Q: What does DD-PBE0 give for self-trapped holes (a peroxide at charge +2) in amorphous Ga-Zn oxide (Ga:Zn = 1:2) (within a few Å of an O site at the valence band maximum, originally coordinated to four Zn atoms at 1.94, 1.95, 1.99 and 2.04 Å) (remark: a learned potential made the glass; not checked against measurements, and a related check on crystals missed; a single hole may be bound too weakly; one site in one model)?
A: The defect correlation energy U_eff is -0.56 eV.

Task: estimate the DD-RSH-CAM result for Pt on Al's site in luzonite Ga3AlAs4 (P-43m) (an ordered alloy) (remark: spin-orbit coupling matters here, and is left out; less sure for a partly filled d or f shell; a lower state may be missing).
Answer: trap level Et − Ev (0/1+) 0.44 eV, trap depth Ec − Et (0/1+) 1.46 eV, trap level Et − Ev (1-/0) 0.84 eV, trap depth Ec − Et (1-/0) 1.05 eV, trap level Et − Ev (2-/1-) 1.38 eV and trap depth Ec − Et (2-/1-) 0.51 eV